Computed values

| formula | symmetry | system | method | remark | result |
|---|---|---|---|---|---|
| monoclinic MnVAs2Br2 | Pm | - | LDA | doubtful | DOS within ~0.2 eV of E_F 0.793 states/eV per atom; degree of spin polarisation around E_F -44.01 % |
| tetragonal TaRuCoPt | P4mm | - | PBE | - | DOS within ~0.2 eV of E_F 1.041 states/eV per atom; average electron speed at the Fermi level 2.263 10⁵ m/s; degree of spin polarisation around E_F -2.64 %; directionally averaged bare plasma frequency 4.080 eV; Drude plasma frequency for light polarized in the basal plane 4.298 eV; unscreened plasma frequency along c 3.604 eV |
| Mo4S3 | R-3m | on the lattice of Mo4Se3 | r2SCAN+rVV10 | - | DOS within ~0.2 eV of E_F 0.532 states/eV per atom |
| zirconium(IV) selenide | - | 2D sheet, at the lattice parameters of VSe2 | PBE | - | DOS within ~0.2 eV of E_F 0.370 states/eV per atom |
| rhombohedral MgSnO2 | R-3m | at the lattice parameters of MgZnO2 | LDA (VWN) | - | DOS within ~0.2 eV of E_F 0.139 states/eV per atom |
| α-nickel monosulfide | P63/mmc | - | PBE | - | DOS within ~0.2 eV of E_F 0.665 states/eV per atom; average electron speed at the Fermi level 3.321 10⁵ m/s |
| LuIr2Si2 | I4/mmm | on the lattice of LaIr2Si2 | SCAN | - | DOS within ~0.2 eV of E_F 0.266 states/eV per atom |
| cubic HfTi | Pm-3m | - | revPBE | - | DOS within ~0.2 eV of E_F 2.149 states/eV per atom; average electron speed at the Fermi level 3.042 10⁵ m/s |
| tetragonal YbZrS2F2 | P4mm | at the lattice parameters of EuZrS2F2 | PBEsol | doubtful | DOS within ~0.2 eV of E_F 0.082 states/eV per atom |
| trigonal RuNiBi2 | P-3m1 | - | r2SCAN | - | DOS within ~0.2 eV of E_F 0.655 states/eV per atom |
| C16 Zr2Ni | I4/mcm | - | PBE | - | DOS within ~0.2 eV of E_F 1.055 states/eV per atom |
| hexagonal GdAgPb | P63/mmc | - | PBE | doubtful | DOS within ~0.2 eV of E_F 0.713 states/eV per atom; degree of spin polarisation around E_F -41.48 % |
| hexagonal MoReTe4 | P-6m2 | at a pressure of 2 GPa | r2SCAN+rVV10 | - | DOS within ~0.2 eV of E_F 0.317 states/eV per atom; degree of spin polarisation around E_F 82.15 %; highest spin moment of any atom 1.036 μB |
| orthorhombic CoPbH3 | Cmcm | - | PBE | - | DOS within ~0.2 eV of E_F 0.475 states/eV per atom |
| monoclinic TaMo3N4 | P2/m | - | revTPSS | - | DOS within ~0.2 eV of E_F 0.480 states/eV per atom |
| rhombohedral TaVC2 | R-3m | - | WC | - | DOS within ~0.2 eV of E_F 0.401 states/eV per atom; average electron speed at the Fermi level 5.007 10⁵ m/s |